DFT results

hexagonal GaN, (Li_Ga–F_N) defect complex, charge +1, spin 1/2, about Cs symmetry, nucleus: F with 1 Li at 2.07 Å and 3 Ga at 2.13 to 2.26 Å, part of the defect, 3.42 Å from the atom with the most spin / hybrid DFT (HSE06) / spin-up minus spin-down electron count in the atom's Voronoi cell 0.001 electrons / l = 1 component of the spin population in the atom's PAW sphere 0.001 electrons